Compound & Method & Computed smallest direct gap [eV] & Computed E$_g$^SOC [eV] & Volumetric mass density [g/cm^3] & Energy above the lowest-energy combination of other phases [meV/atom] \\
\hline
wurtzite-derived CdGeN$_2$ & hybrid DFT (HSE06) & 2.30 & 2.30 & 6.77 & 59 \\